Calculated properties

- Ir3Se2Te4 (space group C2/m), -0.75% uniaxial strain along [100]: PET-OMat-S (machine-learned potential) total energy per atom referenced to zero strain 0.551 meV per atom, longitudinal stress in uniaxial tension (+) or compression (−) -1.021 GPa
- orthorhombic Ge11 Sn1 (space group C222), -1.5% equibiaxial strain in (010): r2SCAN meta-GGA total energy per atom referenced to zero strain 4.826 meV per atom, mean in-plane stress σ∥ (positive = tensile) -2.126 GPa
- γ-lead tetragermanate, under uniaxial strain of +1.2% in the [100] direction: DFT (PBEsol) total energy per atom referenced to zero strain 0.683 meV per atom, longitudinal stress in uniaxial tension (+) or compression (−) 1.470 GPa
- trigonal Ge7 Si2 Sn7 (space group P3m1), (10-10) in-plane biaxial strain of -3%, no out-of-plane cell relaxation: SOGGA total energy per atom referenced to zero strain 23.92 meV per atom, mean in-plane stress σ∥ (positive = tensile) -4.849 GPa
- orthorhombic Co6 Ta1 W1 (space group Pmm2), -1% equibiaxial strain in (001): PET-OMat-S (machine-learned potential) total energy per atom referenced to zero strain 3.230 meV per atom, mean in-plane stress σ∥ (positive = tensile) -4.401 GPa
- VCoSi (space group Pnma), +3% biaxial strain in the (010) plane, other dimensions held: r2SCAN meta-GGA (remark: doubtful) total energy per atom referenced to zero strain 31.65 meV per atom
- orthorhombic Ni5 Si1 (space group Cmmm), +1.6% equibiaxial strain in (001): PET-OMat-S (machine-learned potential) total energy per atom referenced to zero strain 3.628 meV per atom, mean in-plane stress σ∥ (positive = tensile) 3.222 GPa
- Ca3ScAu4 (space group P4/mmm), -4.5% biaxial strain in the (001) plane, other dimensions held: PET-MAD-S 1.6 (machine-learned potential) total energy per atom referenced to zero strain 42.72 meV per atom, mean in-plane stress σ∥ (positive = tensile) -7.425 GPa
- monoclinic Be1 Cd3 S2 Te2 (space group Pm), -1.5% equibiaxial strain in (001): PET-OMat-S (machine-learned potential) total energy per atom referenced to zero strain 3.294 meV per atom, mean in-plane stress σ∥ (positive = tensile) -1.288 GPa
- hexagonal silver bifluoride (AgHF2) (space group P63/mmc), +1.6% equibiaxial strain in (0001): DFT (PBEsol) total energy per atom referenced to zero strain 0.183 meV per atom, mean in-plane stress σ∥ (positive = tensile) 0.362 GPa
- α2-trititanium aluminide, -0.5% equibiaxial strain in (11-20): HSE06 hybrid DFT total energy per atom referenced to zero strain 0.586 meV per atom, mean in-plane stress σ∥ (positive = tensile) -1.110 GPa
- tetragonal Mg1 O2 Zn1 (space group I-42d), +1.5% equibiaxial strain in (001): rigid-ion Morse (force field) total energy per atom referenced to zero strain 1.006 meV per atom, mean in-plane stress σ∥ (positive = tensile) 0.862 GPa
- rhombohedral Cu6 F8 Sr1 (space group R-3), +1.5% equibiaxial strain in (0001): MACE-MPA-0 (machine-learned potential) total energy per atom referenced to zero strain 1.311 meV per atom, mean in-plane stress σ∥ (positive = tensile) 1.058 GPa
- tetragonal Fe1 Hf1 Pd6 (space group P4/mmm), -2.4% equibiaxial strain in (001): DFT-LDA total energy per atom referenced to zero strain 15.11 meV per atom, mean in-plane stress σ∥ (positive = tensile) -7.431 GPa
- trigonal Br1 Cs1 O6 Pd1 (space group P312), +2.25% equibiaxial strain in (11-20): PET-OMat-S (machine-learned potential) total energy per atom referenced to zero strain 4.985 meV per atom, mean in-plane stress σ∥ (positive = tensile) 2.011 GPa
- trigonal Al4 As5 Bi1 In2 (space group P3m1), -0.75% equibiaxial strain in (0001): OFR2 total energy per atom referenced to zero strain 1.536 meV per atom, mean in-plane stress σ∥ (positive = tensile) -1.061 GPa